Relaxed structures from a DFT study of Al(CH3CH(CH2)CH3)3 adsorbed on Al/Ni-terminated NiAl(110) precovered with 1.8 dmap per nm²

They can include metastable forms and reference structures, such as a clean host or a free molecule. Learned potentials proposed many of the starting structures, and made any amorphous part.

A slab (Al57C27H63N3Ni56O3), relaxed in rev-vdW-DF2 with the first 56 atoms held:
209
Lattice="14.112 0 0 -4.704 11.6418 0 0 0 30" pbc="T T F"
Ni 0 0 6
Ni 7.056 0 6
Al 4.704 0.832 6
Al 11.76 0.832 6
Ni 2.352 1.663 6
Ni 9.408 1.663 6
Al 0 2.495 6
Al 7.056 2.495 6
Ni 4.704 3.326 6
Ni 11.76 3.326 6
Al 2.352 4.158 6
Al 9.408 4.158 6
Ni 0 4.989 6
Ni 7.056 4.989 6
Al -2.352 5.821 6
Al 4.704 5.821 6
Ni 2.352 6.652 6
Ni 9.408 6.652 6
Al 0 7.484 6
Al 7.056 7.484 6
Ni -2.352 8.316 6
Ni 4.704 8.316 6
Al 2.352 9.147 6
Al 9.408 9.147 6
Ni 0 9.979 6
Ni 7.056 9.979 6
Al -2.352 10.81 6
Al 4.704 10.81 6
Ni 3.528 0 8.037
Ni 10.584 0 8.037
Al 1.176 0.832 8.037
Al 8.232 0.832 8.037
Ni 5.88 1.663 8.037
Ni 12.936 1.663 8.037
Al 3.528 2.495 8.037
Al 10.584 2.495 8.037
Ni 1.176 3.326 8.037
Ni 8.232 3.326 8.037
Al -1.176 4.158 8.037
Al 5.88 4.158 8.037
Ni 3.528 4.989 8.037
Ni 10.584 4.989 8.037
Al 1.176 5.821 8.037
Al 8.232 5.821 8.037
Ni -1.176 6.652 8.037
Ni 5.88 6.652 8.037
Al 3.528 7.484 8.037
Al 10.584 7.484 8.037
Ni 1.176 8.316 8.037
Ni 8.232 8.316 8.037
Al -1.176 9.147 8.037
Al 5.88 9.147 8.037
Ni -3.528 9.979 8.037
Ni 3.528 9.979 8.037
Al 1.176 10.81 8.037
Al 8.232 10.81 8.037
Al 4.736 0.849 10.031
Ni 2.363 1.633 10.04
Ni 9.427 1.626 10.036
Al 0 2.48 10.046
Al 7.063 2.485 10.039
Ni 4.728 3.337 10.035
Ni 11.762 3.314 10.028
Al 11.762 5.807 10.041
Ni 9.394 6.639 10.002
Ni 2.363 6.663 10.047
Al 9.405 9.144 10.028
Ni 7.034 9.962 10.025
Ni 2.369 11.622 10.037
Al 11.767 0.817 10.056
Al 9.407 4.131 10.051
Al 2.369 4.158 10.06
Ni 0.005 4.979 10.143
Ni 7.038 4.962 10.131
Al 4.708 5.814 10.062
Al 0.015 7.47 10.068
Al 7.039 7.46 10.066
Ni -2.337 8.335 10.099
Ni 4.698 8.307 10.072
Al 2.374 9.154 10.088
Ni -0.006 9.98 10.094
Al -2.344 10.806 10.097
Al 4.7 10.787 10.075
Ni -4.677 11.637 10.089
Ni 3.638 0.113 11.938
Ni 1.201 3.24 11.922
Ni 8.22 3.245 11.942
Ni -1.25 6.681 11.95
Ni 8.237 8.318 11.932
Ni 10.579 0.004 11.986
Ni 5.927 1.695 11.978
Ni 12.935 1.669 11.974
Ni 10.615 4.94 11.964
Ni 3.595 4.981 11.999
Ni 5.798 6.675 11.991
Ni 1.198 8.314 11.992
Ni -3.648 9.965 11.974
Al 3.55 2.523 12.116
Al 8.311 5.787 12.12
Al 10.535 7.425 12.104
Ni 3.595 9.995 12.113
Al 8.184 10.8 12.131
Al 8.227 0.82 12.181
Al 10.592 2.498 12.182
Al 1.217 5.799 12.215
Al 3.507 7.483 12.233
Al -1.105 9.093 12.228
Al 5.889 9.144 12.21
Al 1.233 10.822 12.166
Al -1.147 4.129 12.283
Al 1.145 0.83 12.393
Al 5.908 4.093 12.707
O -0.126 5.301 13.53
O 7.053 5.553 13.487
O -2.123 10 13.454
H 10.066 0.739 14.459
N 1.112 0.584 14.67
H 9.612 10.332 14.674
H 13.109 0.73 14.802
H 3.199 0.819 14.835
H 4.842 1.881 14.763
H -0.137 2.281 14.787
Al 4.395 10.101 14.802
H 2.258 2.325 14.903
N 5.711 3.792 14.933
H 3.628 4.023 14.927
C -0.088 5.668 14.943
C 7.174 5.747 14.921
H 2.06 5.777 14.92
H 8.66 7.307 14.883
H 10.651 8.116 14.922
H 6.59 8.444 14.943
H 1.013 8.976 14.916
C -2.387 9.995 14.856
H 1.609 11.35 14.943
H 8.421 1.042 14.987
H 6.59 1.887 15.021
H 9.337 5.649 14.957
H -0.185 6.767 14.985
H 4.511 5.539 15.125
H 6.935 10.151 15.103
C -3.629 10.821 15.147
C 9.319 0.435 15.224
C -0.109 1.253 15.171
C 2.284 1.276 15.229
H 11.908 5.419 15.194
H 6.38 6.453 15.208
H -1.707 7.974 15.228
C 5.652 2.373 15.311
H 7.773 3.725 15.256
C 8.525 6.304 15.314
H 1.415 4.196 15.444
C 4.498 4.479 15.414
C -2.595 8.594 15.405
C 6.213 9.368 15.415
H -1.508 10.438 15.356
H -1.28 3.941 15.489
C 6.928 4.382 15.52
C 1.266 5.285 15.504
H 3.109 7.966 15.54
H 11.111 2.471 15.732
C -1.283 5.037 15.667
C 2.982 9.039 15.786
C 1.485 9.372 15.842
C 1.255 10.879 15.874
H 0.189 11.133 16
H -3.794 10.826 16.243
H 2.283 1.229 16.336
H -0.112 1.259 16.278
H 9.531 3.024 16.319
H 5.498 2.266 16.401
H 8.591 6.383 16.411
C 10.366 2.334 16.532
H 4.411 4.391 16.514
H 1.362 5.611 16.548
H -2.774 8.64 16.491
C 9.874 0.885 16.586
H 6.847 4.433 16.624
H 1.803 11.337 16.712
H 10.758 0.263 16.821
H 3.376 9.143 16.822
H 11.092 6.536 16.99
H 4.916 7.491 16.977
C 6.264 9.225 16.961
N -1.281 5.361 17.095
H 0.932 7.638 17.077
C 0.805 8.729 17.058
H -0.279 8.937 17.087
H 8.417 8.898 17.088
H 6.629 7.096 17.279
H 7.935 10.602 17.265
H 5.558 9.946 17.412
H 10.818 2.642 17.488
C 5.839 7.839 17.463
C 7.653 9.568 17.518
H 7.984 1.358 17.554
H 0.314 4.054 17.564
C 11.532 5.757 17.622
C 8.873 0.727 17.733
H 10.809 4.916 17.689
H 3.822 11.33 17.838
C -0.679 4.335 17.936
H -1.295 3.41 17.991
H 1.244 9.132 17.987
H -2.45 6.171 18.635
H 5.66 7.856 18.55
H 7.689 9.466 18.617
H 9.313 1.038 18.694
H -0.559 4.724 18.958

A slab (Al57C27H63N3Ni56O3), relaxed in rev-vdW-DF2 with the first 56 atoms held:
209
Lattice="14.112 0 0 -4.704 11.6418 0 0 0 30" pbc="T T F"
Ni 0 0 6
Ni 7.056 0 6
Al 4.704 0.832 6
Al 11.76 0.832 6
Ni 2.352 1.663 6
Ni 9.408 1.663 6
Al 0 2.495 6
Al 7.056 2.495 6
Ni 4.704 3.326 6
Ni 11.76 3.326 6
Al 2.352 4.158 6
Al 9.408 4.158 6
Ni 0 4.989 6
Ni 7.056 4.989 6
Al -2.352 5.821 6
Al 4.704 5.821 6
Ni 2.352 6.652 6
Ni 9.408 6.652 6
Al 0 7.484 6
Al 7.056 7.484 6
Ni -2.352 8.316 6
Ni 4.704 8.316 6
Al 2.352 9.147 6
Al 9.408 9.147 6
Ni 0 9.979 6
Ni 7.056 9.979 6
Al -2.352 10.81 6
Al 4.704 10.81 6
Ni 3.528 0 8.037
Ni 10.584 0 8.037
Al 1.176 0.832 8.037
Al 8.232 0.832 8.037
Ni 5.88 1.663 8.037
Ni 12.936 1.663 8.037
Al 3.528 2.495 8.037
Al 10.584 2.495 8.037
Ni 1.176 3.326 8.037
Ni 8.232 3.326 8.037
Al -1.176 4.158 8.037
Al 5.88 4.158 8.037
Ni 3.528 4.989 8.037
Ni 10.584 4.989 8.037
Al 1.176 5.821 8.037
Al 8.232 5.821 8.037
Ni -1.176 6.652 8.037
Ni 5.88 6.652 8.037
Al 3.528 7.484 8.037
Al 10.584 7.484 8.037
Ni 1.176 8.316 8.037
Ni 8.232 8.316 8.037
Al -1.176 9.147 8.037
Al 5.88 9.147 8.037
Ni -3.528 9.979 8.037
Ni 3.528 9.979 8.037
Al 1.176 10.81 8.037
Al 8.232 10.81 8.037
Ni 0.006 0.015 10.045
Al 0.043 2.521 10.034
Al 7.065 2.475 10.043
Ni 11.78 3.315 10.035
Ni 0.024 5.003 10.042
Ni 7.033 4.977 10.018
Al -2.339 5.829 10.036
Al -0.026 7.479 10.025
Al 7.063 7.472 10.041
Ni -0.005 9.984 10.037
Al 4.706 0.82 10.063
Al 11.779 0.832 10.083
Ni 2.359 1.665 10.069
Ni 9.463 1.664 10.076
Ni 4.699 3.308 10.053
Al 2.362 4.156 10.081
Al 9.419 4.151 10.051
Al 4.658 5.776 10.054
Ni 2.329 6.646 10.073
Ni 9.435 6.669 10.124
Ni -2.363 8.318 10.062
Ni 4.648 8.277 10.082
Al 2.329 9.13 10.067
Al 9.427 9.151 10.061
Ni 7.108 10.008 10.128
Al -2.352 10.82 10.062
Al 4.719 10.806 10.061
Ni 2.334 11.593 10.094
Ni 13.03 1.746 11.917
Ni 10.643 4.991 11.92
Ni 5.824 6.593 11.895
Ni 1.075 8.286 11.935
Ni 8.211 8.394 11.949
Ni 3.543 0.011 12.003
Ni 10.57 0.052 12.011
Ni 5.874 1.66 11.965
Ni 1.209 3.346 12.034
Ni 8.251 3.305 11.961
Ni -1.201 6.662 11.98
Al 5.86 9.104 12.036
Ni -3.529 9.96 11.99
Ni 3.458 10.031 11.959
Al 8.232 0.856 12.081
Al -1.148 4.193 12.137
Ni 3.479 4.941 12.091
Al 8.207 5.726 12.113
Al -1.181 9.174 12.12
Al 1.185 0.812 12.186
Al 3.543 2.476 12.217
Al 5.882 4.14 12.189
Al 1.157 5.834 12.23
Al 3.5 7.416 12.242
Al 8.275 10.839 12.317
Al 10.634 2.541 12.389
Al 1.151 10.827 12.453
Al 10.611 7.479 12.576
O 8.809 6.931 13.425
O 3.854 8.752 13.526
O 7.002 11.011 13.692
H 6.931 1.247 14.639
N 10.735 2.415 14.641
H 3.631 10.959 14.58
H 9.754 0.568 14.696
H 0.979 2.241 14.697
H 9.497 4.128 14.694
H 6.421 6.702 14.741
H 2.198 8.332 14.675
H -1.287 8.439 14.743
H 6.904 8.415 14.66
H -2.566 9.687 14.748
N 1.539 10.883 14.713
H 8.634 2.601 14.828
H 12.852 2.565 14.83
H 11.989 4.097 14.817
C 8.547 7.037 14.842
N 10.899 7.687 14.817
C 3.148 8.889 14.781
C 11.831 0.107 14.923
H 12.763 0.695 14.869
H 5.186 1.061 14.892
H 9.323 9.029 14.937
H 10.736 5.599 14.96
H -1.72 6.227 14.993
C 9.543 3.13 15.145
H 5.102 3.344 15.118
H 5.034 5.084 15.101
H 0.9 6.056 15.067
C 7.128 7.448 15.134
H 0.5 9.094 15.124
C 2.871 10.356 15.102
H 2.778 0.64 15.159
C 6.169 0.648 15.156
C 10.639 1.029 15.16
C 11.945 3.068 15.183
Al 2.654 4.091 15.242
C -2.252 8.725 15.178
H -0.483 10.588 15.158
H 8.73 6.04 15.283
C 9.571 8.034 15.343
C 11.366 6.401 15.35
C 0.485 10.146 15.425
H -4.189 11.445 15.422
C 1.613 2.4 15.593
C 4.638 4.203 15.642
H 4.258 7.236 15.604
C 1.539 5.656 15.88
C 3.987 8.262 15.876
C 2.201 1.046 16.018
H 4.912 8.838 16.024
H 8.017 10.067 15.981
H 2.24 6.476 16.113
C 7.215 10.797 16.112
H 9.573 3.198 16.249
H 6.984 7.537 16.222
H 6.266 10.258 16.245
H 2.986 10.522 16.193
C 1.074 0.06 16.336
H 6.317 0.703 16.252
H 10.456 1.103 16.251
H 11.921 3.064 16.29
H -2.153 8.81 16.276
H 0.898 2.712 16.384
H 11.345 6.397 16.457
H 9.581 8.082 16.45
H 0.634 10.217 16.521
H 7.231 4.609 16.551
H 6.851 2.885 16.744
H -0.188 4.761 16.818
H -0.464 7.289 16.778
H 3.436 8.239 16.828
H -3.26 10.768 16.788
H 4.017 1.764 16.999
H 7.421 11.364 17.033
H 0.369 0.517 17.051
C 5.161 4.233 17.099
C 0.642 5.432 17.117
C 3.139 1.147 17.222
C 6.655 3.886 17.155
H 5.573 6.356 17.35
H 3.494 0.152 17.538
C 0.033 6.756 17.599
H 4.628 3.472 17.697
H 3.897 5.911 17.721
C 4.938 5.576 17.798
H 1.888 3.85 18.014
H 0.832 7.415 17.983
H 2.617 1.598 18.084
H 7.045 3.915 18.187
C 1.364 4.774 18.3
H -0.698 6.61 18.413
H 2.109 5.461 18.729
H 5.197 5.51 18.867
H 0.655 4.52 19.105

A slab (Al57C27H63N3Ni56O3), relaxed in rev-vdW-DF2 with the first 56 atoms held:
209
Lattice="14.112 0 0 -4.704 11.6418 0 0 0 30" pbc="T T F"
Ni 0 0 6
Ni 7.056 0 6
Al 4.704 0.832 6
Al 11.76 0.832 6
Ni 2.352 1.663 6
Ni 9.408 1.663 6
Al 0 2.495 6
Al 7.056 2.495 6
Ni 4.704 3.326 6
Ni 11.76 3.326 6
Al 2.352 4.158 6
Al 9.408 4.158 6
Ni 0 4.989 6
Ni 7.056 4.989 6
Al -2.352 5.821 6
Al 4.704 5.821 6
Ni 2.352 6.652 6
Ni 9.408 6.652 6
Al 0 7.484 6
Al 7.056 7.484 6
Ni -2.352 8.316 6
Ni 4.704 8.316 6
Al 2.352 9.147 6
Al 9.408 9.147 6
Ni 0 9.979 6
Ni 7.056 9.979 6
Al -2.352 10.81 6
Al 4.704 10.81 6
Ni 3.528 0 8.037
Ni 10.584 0 8.037
Al 1.176 0.832 8.037
Al 8.232 0.832 8.037
Ni 5.88 1.663 8.037
Ni 12.936 1.663 8.037
Al 3.528 2.495 8.037
Al 10.584 2.495 8.037
Ni 1.176 3.326 8.037
Ni 8.232 3.326 8.037
Al -1.176 4.158 8.037
Al 5.88 4.158 8.037
Ni 3.528 4.989 8.037
Ni 10.584 4.989 8.037
Al 1.176 5.821 8.037
Al 8.232 5.821 8.037
Ni -1.176 6.652 8.037
Ni 5.88 6.652 8.037
Al 3.528 7.484 8.037
Al 10.584 7.484 8.037
Ni 1.176 8.316 8.037
Ni 8.232 8.316 8.037
Al -1.176 9.147 8.037
Al 5.88 9.147 8.037
Ni -3.528 9.979 8.037
Ni 3.528 9.979 8.037
Al 1.176 10.81 8.037
Al 8.232 10.81 8.037
Ni 0.013 0.012 10.027
Ni 2.346 1.66 10.048
Ni 4.683 3.329 10.038
Ni 11.784 3.309 10.014
Al 9.411 4.166 10.027
Ni -0.005 4.972 10.039
Ni 7.059 5.014 10.025
Al -0.008 7.477 10.044
Al 7.055 7.491 10.036
Ni -2.36 8.311 10.017
Ni 7.051 10.006 10.022
Al -2.341 10.806 10.032
Al 4.71 0.84 10.062
Al 11.764 0.838 10.066
Ni 9.407 1.677 10.122
Al 0.021 2.503 10.078
Al 7.051 2.5 10.055
Al 2.335 4.143 10.079
Al 4.713 5.804 10.062
Al 11.749 5.81 10.069
Ni 9.394 6.64 10.147
Ni 2.363 6.658 10.108
Ni 4.674 8.309 10.076
Al 2.346 9.137 10.064
Al 9.402 9.147 10.068
Ni 0.034 9.994 10.097
Al 4.704 10.828 10.071
Ni 2.341 11.624 10.101
Ni 8.231 3.442 11.931
Ni 8.17 8.312 11.944
Ni 3.51 0.011 11.952
Ni 5.881 1.686 11.992
Ni 12.956 1.671 11.97
Ni 10.544 4.908 11.957
Ni 3.512 4.953 11.998
Ni -1.167 6.625 11.97
Ni 5.97 6.642 11.984
Ni 1.075 8.291 11.973
Ni -3.493 10.012 11.957
Ni 3.504 10.081 11.971
Ni 5.974 11.567 11.991
Ni 1.182 3.297 12.107
Al 5.868 4.164 12.132
Al -1.207 9.129 12.131
Al 5.91 9.126 12.122
Al 1.182 0.834 12.199
Al 8.233 0.895 12.223
Al 3.527 2.478 12.207
Al 10.588 2.505 12.217
Al -1.192 4.143 12.182
Al 1.151 5.761 12.157
Al 3.641 7.361 12.181
Al 10.642 7.511 12.167
Al 8.288 10.795 12.167
Al 1.11 10.87 12.402
Al 8.229 5.803 12.754
O 2.81 8.54 13.327
O 9.723 1.313 13.512
O 9.584 6.967 13.608
H 5.449 10.788 14.536
N 1.055 10.616 14.629
H 4.095 0.284 14.744
H -0.32 1.165 14.741
H 0.599 8.568 14.707
H -1.023 10.196 14.732
H 8.222 3.438 14.84
C 2.731 8.695 14.755
H 6.394 0.966 14.878
H 11.878 2.117 14.944
H -1.012 4.096 14.934
H 0.052 5.467 14.919
H 5.837 6.101 14.916
H 3.003 11.389 14.896
C 9.911 1.238 14.967
H 10.56 3.308 15.027
H 6.503 3.877 14.954
N 7.85 5.509 14.976
C 9.673 7.157 15.034
H -2.339 6.645 15.115
H 6.982 7.438 15.133
H -2.673 8.399 15.067
C 1.366 9.247 15.123
H 3.519 9.407 15.053
C -0.306 10.936 15.113
H 3.722 2.484 15.232
Al 1.256 3.127 15.151
H 3.64 4.233 15.216
H 2.162 6.644 15.21
H 3.915 6.933 15.156
H -3.019 11.349 15.156
C 1.98 11.603 15.221
C 7.509 4.118 15.325
H 9.027 8.015 15.291
H 8.835 10.371 15.277
H 8.919 1.421 15.415
C 10.89 2.321 15.382
H 9.848 5.069 15.434
C 6.764 6.402 15.424
C 5.686 11.476 15.369
C -0.166 4.548 15.495
C 2.953 7.368 15.459
C 11.096 7.436 15.474
H 6.794 11.488 15.46
C 0.362 1.362 15.593
C 9.125 5.875 15.63
C 3.194 3.341 15.698
H 5.439 8.973 15.944
C 1.03 0.038 15.987
H 1.269 9.249 16.227
C 9.387 10.589 16.207
H -0.317 10.923 16.218
H 1.944 11.553 16.326
H -0.317 1.637 16.428
H 7.532 3.982 16.423
H 11.006 2.355 16.475
H 6.635 6.336 16.522
H 2.966 7.513 16.55
H -0.346 7.095 16.578
H -2.96 7.485 16.574
H 9.843 9.653 16.569
N 5.049 10.938 16.577
H 8.987 5.965 16.726
H -1.788 5.086 16.83
C 5.558 9.597 16.841
C -0.688 4.961 16.902
H 8.66 10.921 16.968
H 2.7 0.873 17.125
H 5.641 3.041 17.099
H 6.637 9.593 17.116
H 4.714 1.535 17.239
C 3.492 3.357 17.221
C 1.871 0.17 17.257
H 4.454 5.304 17.295
C -0.129 6.321 17.33
H 2.695 5.361 17.533
H 0.963 6.276 17.455
H 9.436 1.114 17.608
C 4.765 2.58 17.581
H -2.413 10.839 17.566
H 4.991 9.137 17.665
C 9.918 0.138 17.755
H 2.661 2.872 17.77
H -0.945 2.976 17.799
C 3.6 4.783 17.759
H 10.987 0.311 18.018
C -0.448 3.932 18.012
H 1.247 0.54 18.09
H 0.629 3.727 18.137
H -0.56 6.646 18.292
H 4.728 11.293 18.614
H 4.94 2.571 18.67
H 3.746 4.793 18.852
H -0.831 4.301 18.977

A slab (Al57C27H63N3Ni56O3), relaxed in rev-vdW-DF2 with the first 56 atoms held:
209
Lattice="14.112 0 0 -4.704 11.6418 0 0 0 30" pbc="T T F"
Ni 0 0 6
Ni 7.056 0 6
Al 4.704 0.832 6
Al 11.76 0.832 6
Ni 2.352 1.663 6
Ni 9.408 1.663 6
Al 0 2.495 6
Al 7.056 2.495 6
Ni 4.704 3.326 6
Ni 11.76 3.326 6
Al 2.352 4.158 6
Al 9.408 4.158 6
Ni 0 4.989 6
Ni 7.056 4.989 6
Al -2.352 5.821 6
Al 4.704 5.821 6
Ni 2.352 6.652 6
Ni 9.408 6.652 6
Al 0 7.484 6
Al 7.056 7.484 6
Ni -2.352 8.316 6
Ni 4.704 8.316 6
Al 2.352 9.147 6
Al 9.408 9.147 6
Ni 0 9.979 6
Ni 7.056 9.979 6
Al -2.352 10.81 6
Al 4.704 10.81 6
Ni 3.528 0 8.037
Ni 10.584 0 8.037
Al 1.176 0.832 8.037
Al 8.232 0.832 8.037
Ni 5.88 1.663 8.037
Ni 12.936 1.663 8.037
Al 3.528 2.495 8.037
Al 10.584 2.495 8.037
Ni 1.176 3.326 8.037
Ni 8.232 3.326 8.037
Al -1.176 4.158 8.037
Al 5.88 4.158 8.037
Ni 3.528 4.989 8.037
Ni 10.584 4.989 8.037
Al 1.176 5.821 8.037
Al 8.232 5.821 8.037
Ni -1.176 6.652 8.037
Ni 5.88 6.652 8.037
Al 3.528 7.484 8.037
Al 10.584 7.484 8.037
Ni 1.176 8.316 8.037
Ni 8.232 8.316 8.037
Al -1.176 9.147 8.037
Al 5.88 9.147 8.037
Ni -3.528 9.979 8.037
Ni 3.528 9.979 8.037
Al 1.176 10.81 8.037
Al 8.232 10.81 8.037
Ni 0.003 0.006 10.03
Ni 7.054 0.006 10.047
Al 4.694 0.823 10.048
Ni 2.344 1.654 10.021
Al 0.014 2.499 10.05
Al 7.037 2.475 10.039
Ni -0.018 5.004 10.046
Al 0.033 7.503 10.011
Al 7.082 7.497 10.027
Ni -0.001 9.982 10.03
Ni 7.043 9.989 10.032
Al 11.744 0.838 10.073
Ni 9.379 1.646 10.113
Ni 4.697 3.34 10.095
Al 2.335 4.158 10.057
Al 9.404 4.186 10.055
Ni 7.022 4.987 10.072
Al -2.349 5.823 10.084
Al 4.697 5.818 10.091
Ni 2.379 6.655 10.093
Ni 9.45 6.664 10.091
Ni -2.353 8.314 10.053
Ni 4.69 8.294 10.065
Al 9.418 9.149 10.053
Al 2.36 9.151 10.058
Al -2.354 10.811 10.058
Al 4.691 10.8 10.069
Ni 11.771 3.332 10.168
Ni 13.042 1.655 11.95
Ni 8.178 3.312 11.933
Ni -1.105 6.779 11.908
Ni 5.957 6.759 11.93
Ni 5.848 1.648 11.973
Ni 1.184 3.308 12.003
Ni 3.421 4.988 11.993
Ni 10.565 5.053 12.031
Ni 1.186 8.332 11.972
Ni 8.258 8.315 11.97
Ni -3.516 9.975 11.986
Ni 3.498 9.988 11.998
Ni 5.84 11.55 11.999
Ni -1.18 11.627 11.995
Al 3.49 2.434 12.119
Al 10.476 2.569 12.105
Al 1.149 5.826 12.148
Al 8.237 5.811 12.137
Al 5.88 9.157 12.149
Al 8.27 10.759 12.105
Al 1.192 0.816 12.203
Al 5.915 4.084 12.225
Al -1.095 4.157 12.221
Al -1.161 9.184 12.155
Al 1.169 10.81 12.16
Al 8.171 0.84 12.393
Al 3.515 7.523 12.387
Al 10.588 7.529 12.425
O 11.091 1.501 13.423
O 4.931 4.971 13.489
O 11.876 4.458 13.644
H -1.295 6.181 14.291
N 8.471 1.078 14.744
H 8.919 3.155 14.678
C -1.936 5.372 14.71
H 2.603 5.408 14.735
N 3.565 7.267 14.714
N 10.585 7.363 14.733
C 10.981 1.437 14.843
H 8.491 7.053 14.834
H 2.283 8.949 14.772
H 5.224 11.219 14.79
H 6.441 0.533 14.927
H 7.219 2.755 14.911
C 4.688 4.968 14.889
H 10.042 5.343 14.942
H 1.457 7.39 14.882
H 5.668 7.513 14.857
H 8.999 8.756 14.85
H -2.799 9.331 14.901
H 3.435 3.197 14.971
H -1.534 8.079 14.965
H 4.716 9.008 14.97
H 2.897 10.823 14.996
H 13.123 1.427 15.083
H 7.684 11.447 15.11
C 9.781 0.582 15.225
C 8.238 2.462 15.191
H 10.86 2.469 15.219
H 5.171 2.867 15.166
C 3.496 5.866 15.198
C 10.88 5.994 15.241
C 9.245 7.751 15.222
C 2.348 7.945 15.21
C 7.422 0.218 15.312
C 4.748 7.951 15.27
C -2.556 8.329 15.285
H -0.978 10.921 15.258
C 12.255 0.851 15.433
C 4.37 3.574 15.421
H -0.263 4.163 15.354
H 5.602 5.35 15.388
H -3.437 11.512 15.572
C -1.152 4.644 15.794
H 4.272 0.825 15.925
H 1.736 1.478 16.159
C -0.744 11.446 16.199
H 9.746 0.491 16.332
H 8.366 2.542 16.29
H 12.347 3.862 16.271
H 3.348 5.879 16.299
H 10.902 6.043 16.349
H 9.23 7.742 16.33
H 2.368 8.002 16.314
H 7.425 0.276 16.419
H 4.753 7.881 16.376
H -2.607 8.329 16.39
C 1.543 0.438 16.476
H 12.228 0.88 16.534
H 4.252 3.594 16.515
H -0.824 5.35 16.574
H 0.137 10.941 16.646
H 0.677 0.449 17.155
C -1.928 11.494 17.169
H -0.006 8.788 17.424
H -2.17 10.455 17.466
H 0.436 7.106 17.801
H 6.607 3.073 17.967
H 3.306 1.701 18.164
C -0.049 8.009 18.205
C 3.158 0.641 18.44
H -1.111 7.773 18.381
H 2.248 9.541 18.478
H 7.09 0.689 18.592
H 4.98 3.03 18.68
C 6.043 3.208 18.903
H 2.643 7.86 18.904
H 2.309 0.63 19.151
H 6.148 4.26 19.215
C 2.114 8.762 19.251
Al 0.063 11.505 19.294
C 6.515 0.785 19.535
C 0.63 8.478 19.493
C 6.537 2.256 19.994
C -0.1 9.692 20.102
H 7.583 2.537 20.225
H 0.572 7.637 20.212
H 2.613 9.115 20.166
H -1.174 9.449 20.208
H 7.074 0.171 20.267
H 4.655 2.216 21.092
H 0.271 9.837 21.138
C 5.723 2.437 21.277
H 5.779 3.469 21.657
H 6.074 1.764 22.074
